Simulation summary

## lautite (CuAsS), Cl$_{S}$, 1 in every 8 substituted
r2SCAN-L results
density of states within about 0.4 eV of the Fermi level: 0.216 states/eV per atom

## VTaC$_{2}$ in P3, trigonal
r2SCAN+SOC results
density of states within about 0.4 eV of the Fermi level: 0.445 states/eV per atom

## Rh3IrGe4 in Pm, neutral Ge-on-Ir antisite, 32-atom cell
HSE06 results
density of states within about 0.4 eV of the Fermi level: 0.187 states/eV per atom

## Hf$_{2}$Ti$_{4}$In$_{3}$ in C2/m, monoclinic, Hf$_{Ti}^{×}$ (next to 1 Hf, 6 In and 5 Ti), supercell of 27 atoms
HSE06 results
density of states within about 0.4 eV of the Fermi level: 0.543 states/eV per atom

## La$_{7}$Ir$_{3}$ in P6$_{3}$mc, hexagonal, Ir$_{La}^{×}$ (site 3 of 3), supercell of 40 atoms
HSE06 results
density of states within about 0.4 eV of the Fermi level: 0.795 states/eV per atom

## LiNb$_{4}$O$_{6}$ in Pmmm, orthorhombic, Va$_{Nb}^{×}$ (site 1 of 3), supercell of 33 atoms
r2SCAN results
density of states within about 0.4 eV of the Fermi level: 0.252 states/eV per atom

## CaLa$_{2}$Si$_{2}$ in P4/mbm, tetragonal
PBEsol results
density of states within about 0.4 eV of the Fermi level: 0.615 states/eV per atom

## alpha-Ta2C in P-3m1, Na substituting for Ta, 1 in 18
HSE06 results
density of states within about 0.4 eV of the Fermi level: 0.239 states/eV per atom

## Mg7Sb in P-6m2, neutral Mg-on-Sb antisite, 48-atom cell
OFR2 results
remark: doubtful
density of states within about 0.4 eV of the Fermi level: 0.426 states/eV per atom

## ordered ScVGe$_{0.5}$Si$_{0.5}$ in P4mm, tetragonal
r2SCAN results
density of states within about 0.4 eV of the Fermi level: 0.618 states/eV per atom
spin polarisation near the Fermi level: 12.57 %
largest spin moment on one atom: 0.267 μB

## Sr$_{4}$AuZn$_{3}$ in Pmm2, orthorhombic
r2SCAN results
density of states within about 0.4 eV of the Fermi level: 0.749 states/eV per atom

## In3S4 in I41/amd, Ge substituting for In (6-fold site), 1 in 12
PBEsol results
density of states within about 0.4 eV of the Fermi level: 0.271 states/eV per atom